First-principles data

Task: estimate the PBE+D3(BJ) result for monoclinic In$_{3}$GaSe$_{3}$S (space group Cm).
Answer: theoretical smallest direct gap 0.514 eV

Task: estimate the PBE result for Al2TaNbO8 (space group P2) (remark: doubtful).
Answer: hole mass (harmonic mean over directions) 1.872 m_e